{"compound": "Y2RuNi(110)", "space_group": "No. 123", "system": "9.5 Å film", "method": "LDA", "WF [eV]": 3.12}
{"compound": "NiAg2Zn5", "space_group": "I4/mmm", "system": "(100) surface, 4.0 Å film", "method": "HSE06", "WF [eV]": 4.05}
{"compound": "MoVC2(10-10)", "space_group": "No. 164", "system": "7.4 Å film", "method": "HSE06", "WF [eV]": 4.58}
{"compound": "Ti4C2PSe(11-20)", "space_group": "No. 187", "system": "8.0 Å film", "method": "LDA", "WF [eV]": 4.44}
{"compound": "Hf4C3N(110)", "space_group": "No. 123", "system": "6.9 Å film", "method": "HSE06", "remark": "doubtful", "WF [eV]": 3.24}
{"compound": "IrGaAl4(010)", "space_group": "No. 141", "system": "10.5 Å film", "method": "PBEsol", "WF [eV]": 4.54}
{"compound": "NbPtGe(010)", "space_group": "No. 11", "system": "3.9 Å film", "method": "r2SCAN+SOC", "WF [eV]": 4.56}
{"compound": "MnFeCoNi", "space_group": "P3m1", "system": "(11-20) surface, 6.1 Å film", "method": "PBEsol", "remark": "doubtful: the cells may differ in a second way, such as a distortion that only some of them made, so their differences needn't come from the stated change", "WF [eV]": 4.14}
{"compound": "W4Rh5Zn", "space_group": "P4/mmm", "system": "(101) surface, 5.4 Å film", "method": "PBEsol", "WF [eV]": 4.39}
{"compound": "Au6GeBi2(0001)", "space_group": "No. 164", "system": "11.6 Å film", "method": "LDA", "WF [eV]": 5.30}
{"compound": "Ti4MoIr3(100)", "space_group": "No. 139", "system": "10.9 Å film", "method": "LDA", "WF [eV]": 4.30}
{"compound": "Nb2IrS6", "space_group": "No. 12", "system": "nanosheet, 1 layer", "method": "vdW-DF", "remark": "doubtful", "WF [eV]": 5.12}
{"compound": "LaCuIrGe2(100)", "space_group": "No. 119", "system": "4.2 Å film", "method": "r²SCAN", "WF [eV]": 3.81}
{"compound": "Ta2Co3Si", "space_group": "P63/mmc", "system": "(10-10) surface, 12.5 Å film", "method": "HSE06", "WF [eV]": 4.50}
{"compound": "ThCr2Si2-type SrCo2Si2", "space_group": "I4/mmm", "system": "(100) surface, 3.9 Å film", "method": "BLYP", "WF [eV]": 3.21}
{"compound": "Al5Si(10-10)", "space_group": "No. 189", "system": "4.2 Å film", "method": "HSE12s", "WF [eV]": 4.15}